Task: estimate the DFT-PBE result for the (100) face of BaPbSn2O6 [No. 121] (5.8 Å slab).
Answer: ionization energy 4.92 eV

Q: What does rSCAN give for the (0001) face of hexagonal diamond Sn (hydrogen-terminated film, 11.3 Å thick)?
A: The ionization energy is 4.64 eV.

Q: What does DFT-r2SCAN give for the (010) face of Tl3AsSe2S [No. 8] (9.6 Å slab)?
A: The ionization energy is 4.84 eV.

Task: estimate the DFT-r2SCAN result for a sheet of In5GaS6 (remark: doubtful).
Answer: ionization energy 6.65 eV